{"compound": "chlorine-covered (111) surface of silicon", "system": "reaction P(SiH3)3(g) + Cl* → P(SiH3)2* + SiH3Cl(g) (exchange with a surface group; the two bonds swap partners) at a surface Si atom, 1.15 nm² cell", "method": "transition-state theory on RPBE//r2SCAN+rVV10", "remark": "not checked against measurements", "log10(r/s⁻¹) per free site from the gas at 1 Torr and 400 °C": -36.5, "log10(r/s⁻¹) per free site from the gas at 1 Torr and 600 °C": -28.6, "log10(r/s⁻¹) per free site from the gas at 1 Torr and 800 °C": -23.6, "log10(r/s⁻¹) per free site from the gas at 1 Torr and 1000 °C": -20.1}
{"compound": "hydroxylated α-cristobalite SiO₂(101) with 4.9 single silanols per nm²", "system": "reaction O-H* + SiCl4 → O-SiCl3* + HCl (first ligand exchange), 1.63 nm² cell", "method": "transition-state theory on HSE06-D3(BJ)//r2SCAN+rVV10", "remark": "r2SCAN+rVV10 missed its lab check on barriers", "log10(rate/s⁻¹) per free site from the gas at 1 Torr, 100 °C": -5.1, "log10(rate/s⁻¹) per free site from the gas at 1 Torr, 200 °C": -3.9, "log10(rate/s⁻¹) per free site from the gas at 1 Torr, 300 °C": -3.0, "log10(rate/s⁻¹) per free site from the gas at 1 Torr, 400 °C": -2.5, "log₁₀ of the first-order rate constant for reaction from the adsorbed state, in s⁻¹, at 100 °C": -0.1, "log₁₀ of the first-order rate constant for reaction from the adsorbed state, in s⁻¹, at 200 °C": 2.3}